When YCuC (space group #12) is calculated with r2SCAN, the permittivity at 633 nm (ε1) is -0.74 and the permittivity at 633 nm (ε2) is 13.